Relaxed structures from a DFT study of interstitial H at the P core of the 30° Shockley partial in InP (F-43m)

They can include metastable forms and reference structures, such as a clean host or a free molecule. Learned potentials proposed many of the starting structures, and made any amorphous part.

The defect in the dipole's cell (HIn288P288, charge -1), relaxed in r2SCAN:
577
Lattice="22.3452 -20.4671 0.9988 21.172 20.4671 -0.9253 0 0 16.707" pbc="T T T"
P 13.011 9.793 -0.407
In 27.556 7.227 -0.256
P 27.524 9.784 -0.256
In 15.439 10.633 -0.276
In 29.918 10.667 -0.343
P 17.898 6.384 -0.23
P 25.15 6.376 -0.196
In 20.316 7.226 -0.193
P 20.292 9.784 -0.206
In 22.706 10.634 -0.202
P 15.47 13.194 -0.247
P 22.714 13.192 -0.16
In 17.895 14.042 -0.168
In 25.124 14.051 -0.198
In 25.223 3.821 -0.137
P 17.967 16.598 -0.071
P 25.168 16.608 -0.108
In 22.943 0.414 0.02
In 20.391 17.466 -0.046
P 13.347 -0.443 0.06
In 27.999 -2.981 0.232
In 13.481 -2.992 0.265
P 30.533 -7.232 0.39
In 11.143 -6.418 0.448
P 11.101 -3.873 0.424
P 32.977 -3.743 0.367
In 32.952 -6.323 0.482
P 8.738 -7.258 0.621
In 6.4 -2.986 0.74
In 35.418 -2.929 0.852
H 9.637 -0.608 0.937
P 6.577 -0.422 0.894
In 4.192 0.441 0.976
P 42.947 -0.444 1.124
In 40.559 0.424 1.181
P 35.619 -0.397 1.285
P 4.429 2.993 1.251
In 6.877 3.824 1.315
P 6.931 6.386 1.428
In 35.929 3.884 1.521
P 35.974 6.435 1.558
In 9.369 7.201 1.613
P 11.883 2.938 1.728
P 33.523 3.127 1.689
In 31.15 7.297 1.701
P 31.132 9.843 1.729
In 11.799 10.672 1.663
In 14.298 3.829 1.841
P 14.247 6.387 1.762
P 28.767 6.39 1.826
In 16.672 7.228 1.848
P 16.659 9.787 1.823
In 26.313 10.623 1.84
P 19.182 2.973 1.948
In 28.83 3.829 1.886
P 21.526 6.373 1.902
In 23.938 7.22 1.892
P 23.905 9.776 1.884
In 19.08 10.634 1.88
P 19.101 13.193 1.922
P 26.299 13.176 1.883
In 21.517 14.048 1.938
P 31.265 -0.456 1.975
P 26.431 2.97 1.954
In 21.595 3.817 1.964
P 21.582 16.606 2.034
In 23.998 17.477 2.003
P 16.903 -0.425 2.135
P 24.18 -0.444 2.103
In 19.312 0.42 2.106
In 26.578 0.415 2.067
In 12.236 0.436 2.172
P 19.531 -17.483 2.303
In 21.94 -16.621 2.259
P 22.01 -14.062 2.34
In 24.427 -13.211 2.349
P 19.587 -7.239 2.349
In 21.998 -6.394 2.335
P 21.932 -3.84 2.254
In 17.075 -2.977 2.275
In 24.344 -2.995 2.265
P 9.934 -0.62 2.325
In 33.507 0.66 2.332
In 17.204 -13.193 2.397
P 24.45 -10.652 2.374
P 17.206 -10.639 2.421
In 19.614 -9.794 2.373
In 26.872 -9.812 2.419
P 26.861 -7.252 2.383
In 14.739 -6.387 2.427
P 14.676 -3.83 2.366
P 29.235 -3.842 2.353
In 31.654 -2.953 2.391
In 12.366 -9.778 2.542
In 29.282 -6.399 2.458
P 31.733 -10.687 2.561
P 12.331 -7.22 2.558
P 34.166 -7.219 2.599
In 9.942 -3.152 2.588
In 7.527 -6.447 2.728
In 36.601 -6.4 2.829
P 7.532 -3.904 2.812
P 36.66 -3.841 2.922
In 39.109 -3.011 3.023
In 7.732 0.462 3.042
P 3.025 -0.43 3.083
P 39.366 -0.463 3.249
In 0.623 0.43 3.154
In 36.977 0.37 3.357
P 8.102 2.973 3.433
P 37.101 2.953 3.571
P 10.583 6.312 3.733
In 34.773 7.281 3.653
In 10.578 3.724 3.76
In 32.382 3.99 3.804
P 32.347 6.518 3.793
In 13.001 7.211 3.833
P 13.009 9.787 3.772
In 29.927 10.656 3.836
P 17.891 6.375 3.949
In 27.559 7.235 3.917
P 27.526 9.79 3.921
In 15.435 10.636 3.901
P 15.461 13.2 3.929
P 15.53 2.968 3.964
P 30.039 2.968 3.961
In 17.953 3.817 4.022
In 25.219 3.82 4.034
P 25.154 6.377 3.977
In 20.311 7.221 3.985
P 20.289 9.779 3.97
In 22.703 10.631 3.977
P 22.714 13.189 4.019
In 17.887 14.042 4.012
In 25.124 14.047 3.988
In 30.125 0.388 4.102
P 22.817 2.967 4.058
P 17.952 16.6 4.117
P 25.174 16.607 4.078
In 20.376 17.467 4.131
P 27.736 -0.454 4.191
P 20.57 -0.438 4.18
In 15.689 0.421 4.232
In 22.966 0.415 4.174
P 23.141 -17.477 4.342
In 25.565 -16.621 4.345
In 20.712 -2.989 4.33
In 18.32 -16.632 4.4
P 25.636 -14.061 4.439
In 20.802 -13.212 4.433
P 23.214 -7.246 4.43
In 18.374 -6.392 4.434
P 25.569 -3.851 4.371
P 18.309 -3.839 4.353
In 27.987 -2.996 4.415
P 13.27 -0.432 4.37
P 18.394 -14.068 4.472
In 28.063 -13.216 4.508
P 20.819 -10.652 4.459
P 28.095 -10.651 4.521
In 15.999 -9.795 4.514
In 23.233 -9.804 4.458
P 15.97 -7.243 4.494
In 25.633 -6.407 4.46
P 32.99 -3.732 4.541
In 13.484 -2.986 4.465
P 13.595 -10.64 4.596
In 30.523 -9.8 4.629
P 30.535 -7.226 4.567
In 11.133 -6.399 4.682
In 32.955 -6.315 4.658
P 11.093 -3.831 4.739
P 8.737 -7.263 4.806
In 6.416 -3.012 4.944
In 35.455 -2.972 5.021
P 6.636 -0.45 5.146
In 33.59 0.654 5.129
In 4.229 0.432 5.192
P 42.905 -0.44 5.29
In 40.51 0.425 5.372
P 4.431 2.988 5.437
P 35.831 -0.474 5.486
In 6.869 3.835 5.516
P 6.928 6.394 5.609
In 35.953 3.893 5.672
P 35.98 6.44 5.726
In 9.366 7.204 5.793
In 11.797 10.672 5.839
P 11.838 2.88 5.928
P 33.565 3.104 5.861
P 14.231 6.355 5.943
In 31.143 7.295 5.903
P 31.132 9.836 5.916
In 14.272 3.786 6.027
In 28.818 3.829 6.028
P 28.76 6.388 5.999
In 16.657 7.212 6.024
P 16.651 9.774 5.997
In 26.315 10.622 6.02
P 19.198 2.975 6.12
P 26.422 2.968 6.126
In 21.607 3.821 6.14
P 21.532 6.376 6.077
In 23.943 7.221 6.066
P 23.907 9.776 6.061
In 19.073 10.624 6.056
P 19.095 13.182 6.095
P 26.303 13.174 6.067
In 21.51 14.042 6.114
P 31.468 -0.384 6.179
P 21.569 16.6 6.205
In 23.981 17.474 6.181
P 16.996 -0.442 6.27
P 24.153 -0.449 6.284
In 19.381 0.424 6.258
In 26.541 0.413 6.263
In 21.93 -16.62 6.435
P 21.928 -3.841 6.43
In 17.112 -2.994 6.442
In 24.34 -2.998 6.442
P 19.518 -17.482 6.479
P 22.006 -14.061 6.516
In 24.423 -13.207 6.525
P 24.45 -10.647 6.55
In 19.614 -9.794 6.549
P 19.585 -7.239 6.525
In 21.996 -6.396 6.511
P 14.725 -3.866 6.518
P 29.26 -3.818 6.527
In 12.104 0.388 6.549
In 17.209 -13.191 6.569
P 17.206 -10.638 6.596
In 26.874 -9.804 6.602
P 26.869 -7.242 6.562
In 14.768 -6.419 6.593
In 29.292 -6.381 6.635
In 31.682 -2.908 6.568
P 31.731 -10.686 6.738
In 12.385 -9.847 6.701
P 12.38 -7.307 6.701
P 34.162 -7.219 6.775
In 7.534 -6.452 6.918
In 9.929 -3.112 6.934
In 36.597 -6.404 7.017
P 7.528 -3.908 7.027
P 36.646 -3.847 7.127
In 39.084 -2.994 7.207
P 2.979 -0.432 7.244
In 0.593 0.435 7.305
In 7.668 0.438 7.336
P 39.304 -0.441 7.453
In 36.915 0.454 7.601
P 8.089 2.963 7.615
P 9.938 -0.639 7.763
P 37.097 3.01 7.76
In 34.771 7.255 7.835
P 10.577 6.316 7.91
P 13.007 9.786 7.947
In 10.567 3.731 7.957
In 32.365 3.897 7.953
P 32.356 6.449 7.961
In 12.997 7.21 8.01
In 29.916 10.643 8.018
P 15.561 2.971 8.135
P 29.999 2.996 8.128
P 17.899 6.386 8.123
In 27.556 7.219 8.098
P 20.289 9.782 8.147
P 27.52 9.774 8.099
In 15.435 10.627 8.078
P 15.464 13.189 8.105
In 30.175 0.449 8.209
P 22.822 2.967 8.238
In 17.973 3.832 8.192
In 25.226 3.819 8.215
P 25.15 6.374 8.156
In 20.318 7.226 8.16
In 22.703 10.63 8.154
P 22.705 13.185 8.197
In 17.888 14.038 8.184
In 25.113 14.04 8.167
P 27.781 -0.438 8.339
P 17.953 16.595 8.28
P 25.138 16.593 8.258
In 20.374 17.465 8.305
P 20.569 -0.436 8.372
In 15.867 0.435 8.365
In 22.964 0.414 8.365
P 23.133 -17.474 8.517
In 25.558 -16.616 8.526
P 18.317 -3.842 8.538
P 25.576 -3.841 8.547
In 20.717 -2.988 8.511
P 13.535 -0.493 8.461
In 18.329 -16.618 8.582
P 25.632 -14.057 8.613
In 20.801 -13.205 8.61
P 20.819 -10.646 8.636
In 23.233 -9.798 8.635
P 23.215 -7.24 8.607
In 18.376 -6.397 8.615
In 25.635 -6.398 8.636
In 13.555 -3.048 8.629
In 27.996 -2.982 8.585
P 18.393 -14.057 8.651
In 28.063 -13.225 8.697
P 28.094 -10.658 8.702
In 15.995 -9.807 8.695
P 15.974 -7.254 8.68
P 30.531 -7.228 8.744
P 32.977 -3.741 8.721
P 13.593 -10.664 8.785
In 30.52 -9.803 8.807
In 11.186 -6.577 8.828
In 32.951 -6.322 8.836
P 11.237 -4.066 8.849
P 8.744 -7.284 8.986
In 6.36 -2.995 9.131
In 35.418 -2.927 9.203
P 6.423 -0.443 9.349
In 4.083 0.457 9.389
P 42.916 -0.443 9.457
In 40.536 0.428 9.523
P 35.622 -0.395 9.635
P 4.41 2.999 9.621
In 6.874 3.801 9.714
P 6.928 6.369 9.796
In 35.928 3.882 9.876
P 35.972 6.432 9.917
P 9.998 -0.658 10.016
P 33.522 3.124 10.043
In 9.363 7.201 9.975
In 11.796 10.671 10.016
P 11.901 2.908 10.076
P 14.249 6.378 10.114
In 31.149 7.28 10.057
P 31.136 9.822 10.086
In 14.308 3.817 10.195
In 28.828 3.822 10.241
P 28.765 6.381 10.181
In 16.672 7.226 10.202
In 23.945 7.226 10.245
P 16.656 9.784 10.176
P 23.912 9.782 10.237
In 19.076 10.63 10.235
In 26.321 10.631 10.194
P 26.318 13.185 10.236
P 31.264 -0.455 10.33
P 19.2 2.978 10.297
P 26.43 2.967 10.309
In 21.608 3.825 10.315
P 21.534 6.38 10.254
P 19.09 13.188 10.275
In 21.505 14.042 10.293
In 26.578 0.413 10.423
P 21.552 16.598 10.387
In 23.961 17.47 10.362
P 17.008 -0.435 10.485
P 24.179 -0.443 10.462
In 12.273 0.387 10.48
In 19.389 0.429 10.461
In 21.928 -16.615 10.613
P 21.932 -3.838 10.612
In 17.125 -2.988 10.628
In 24.345 -2.994 10.62
P 19.52 -17.481 10.656
P 22.003 -14.057 10.693
In 24.42 -13.207 10.703
P 24.445 -10.648 10.727
In 19.612 -9.794 10.729
P 19.587 -7.239 10.708
P 26.858 -7.25 10.739
In 21.998 -6.393 10.69
P 14.744 -3.871 10.723
P 29.233 -3.84 10.707
In 31.653 -2.952 10.745
In 33.509 0.658 10.686
In 17.202 -13.194 10.753
P 17.204 -10.64 10.78
In 26.869 -9.81 10.78
In 14.771 -6.422 10.779
In 29.28 -6.398 10.813
P 31.729 -10.688 10.915
In 12.392 -9.863 10.901
P 12.393 -7.328 10.918
In 9.997 -3.118 10.858
P 34.164 -7.22 10.952
In 7.548 -6.42 11.087
In 36.598 -6.4 11.182
P 7.574 -3.873 11.167
P 36.656 -3.841 11.275
In 39.103 -3.01 11.378
P 2.899 -0.438 11.445
In 7.883 0.35 11.354
In 0.534 0.441 11.509
P 39.364 -0.461 11.603
In 36.975 0.37 11.712
P 8.158 2.898 11.777
P 37.096 2.955 11.93
In 34.777 7.271 12.024
In 10.611 3.718 12.116
P 10.591 6.308 12.077
P 13.01 9.789 12.123
In 32.382 3.985 12.16
P 32.348 6.513 12.151
In 13.005 7.214 12.183
In 29.927 10.655 12.185
P 15.556 2.977 12.312
P 30.038 2.966 12.317
P 17.901 6.383 12.3
P 25.155 6.378 12.332
In 20.318 7.226 12.337
In 27.559 7.235 12.271
P 20.293 9.783 12.323
P 27.527 9.788 12.274
In 15.435 10.638 12.254
In 22.707 10.633 12.329
P 15.458 13.201 12.283
In 25.123 14.049 12.335
P 22.819 2.97 12.415
In 17.97 3.827 12.37
In 25.22 3.822 12.39
P 22.714 13.189 12.369
In 17.884 14.042 12.367
P 25.169 16.603 12.416
P 27.735 -0.453 12.549
In 15.76 0.428 12.533
In 22.974 0.417 12.541
In 30.125 0.387 12.458
P 17.944 16.6 12.472
In 20.366 17.467 12.49
P 13.386 -0.45 12.616
P 20.58 -0.434 12.562
P 23.122 -17.471 12.697
In 25.548 -16.608 12.708
P 18.319 -3.837 12.729
P 25.566 -3.847 12.729
In 20.719 -2.987 12.695
In 18.314 -16.629 12.756
P 18.39 -14.066 12.83
P 25.628 -14.051 12.793
In 20.797 -13.209 12.789
P 20.815 -10.649 12.817
In 23.229 -9.801 12.814
P 23.21 -7.243 12.787
In 18.378 -6.391 12.798
In 25.63 -6.403 12.816
In 13.507 -3.004 12.782
In 27.986 -2.996 12.771
In 28.063 -13.225 12.873
P 28.095 -10.658 12.877
In 16.001 -9.796 12.88
P 15.976 -7.245 12.87
P 30.534 -7.227 12.92
P 32.989 -3.732 12.895
P 13.602 -10.654 12.985
In 30.521 -9.802 12.984
In 11.162 -6.447 12.98
In 32.954 -6.316 13.012
P 11.145 -3.911 12.972
P 8.751 -7.267 13.153
In 6.398 -2.97 13.28
In 35.455 -2.973 13.377
P 6.521 -0.419 13.407
In 4.157 0.442 13.496
In 33.593 0.652 13.485
P 42.88 -0.44 13.668
In 40.491 0.425 13.738
P 35.836 -0.475 13.844
P 4.43 2.99 13.78
In 6.899 3.773 13.854
In 35.953 3.893 14.035
P 6.939 6.351 13.955
P 35.981 6.441 14.098
In 9.369 7.194 14.139
P 9.804 -0.582 14.245
P 33.566 3.102 14.218
In 11.796 10.671 14.191
P 11.895 2.918 14.259
P 14.25 6.38 14.29
In 31.144 7.302 14.257
P 16.659 9.787 14.349
P 31.132 9.844 14.269
In 14.299 3.816 14.372
In 28.818 3.833 14.383
P 21.534 6.377 14.431
P 28.762 6.392 14.354
In 16.671 7.228 14.376
In 23.944 7.224 14.421
P 23.911 9.78 14.414
In 19.08 10.631 14.409
In 26.319 10.631 14.371
P 19.1 13.189 14.448
P 26.313 13.184 14.41
P 31.47 -0.384 14.534
P 19.195 2.977 14.477
P 26.422 2.97 14.482
In 21.605 3.821 14.495
In 21.516 14.046 14.465
In 23.991 17.475 14.522
P 16.96 -0.429 14.643
In 19.354 0.426 14.629
In 26.541 0.416 14.622
P 21.577 16.603 14.556
P 24.152 -0.446 14.652
In 12.066 0.371 14.662
P 19.51 -17.482 14.834
In 21.921 -16.617 14.793
P 21.927 -3.839 14.797
In 17.092 -2.982 14.802
In 24.339 -2.996 14.802
P 22.003 -14.058 14.872
In 17.209 -13.188 14.931
In 24.419 -13.204 14.882
P 24.449 -10.644 14.904
In 19.613 -9.791 14.91
P 19.584 -7.236 14.891
P 26.87 -7.24 14.914
In 21.995 -6.394 14.871
P 14.699 -3.84 14.887
P 29.261 -3.818 14.881
In 31.683 -2.909 14.922
P 17.206 -10.635 14.963
In 26.873 -9.802 14.953
In 14.754 -6.393 14.953
In 29.293 -6.382 14.989
In 9.924 -2.961 15.04
P 31.731 -10.693 15.088
In 12.378 -9.81 15.072
P 12.361 -7.264 15.071
P 34.162 -7.221 15.129
In 7.541 -6.419 15.253
P 7.555 -3.88 15.337
In 36.597 -6.404 15.372
P 36.647 -3.847 15.483
In 7.858 0.391 15.513
In 39.086 -2.996 15.567
P 2.984 -0.432 15.593
In 0.6 0.435 15.67
P 39.307 -0.444 15.826
In 36.917 0.451 15.964
P 8.128 2.932 15.969
P 37.1 3.006 16.118
In 34.765 7.281 16.197
In 10.586 3.735 16.272
In 32.367 3.905 16.308
P 10.589 6.321 16.258
P 32.356 6.458 16.316
In 13.005 7.219 16.356
P 15.547 2.978 16.49
P 30.001 3.001 16.482
In 17.961 3.827 16.548
In 30.178 0.453 16.562
P 22.817 2.968 16.595
P 20.541 -0.434 16.742
P 27.786 -0.437 16.694
In 15.731 0.427 16.707
P 23.137 -17.474 16.865
In 18.33 -16.62 16.94
In 25.564 -16.617 16.868
P 18.294 -3.831 16.903
P 25.58 -3.841 16.902
In 20.7 -2.986 16.871
P 18.397 -14.059 17.008
P 25.636 -14.057 16.965
In 20.804 -13.207 16.968
In 28.069 -13.23 17.029
P 28.097 -10.661 17.047
P 20.823 -10.648 16.992
In 23.236 -9.8 16.99
P 15.956 -7.232 17.044
P 23.219 -7.242 16.962
In 18.363 -6.387 16.975
In 25.638 -6.398 16.99
In 15.988 -9.788 17.054
P 13.582 -10.631 17.156
In 30.523 -9.807 17.157
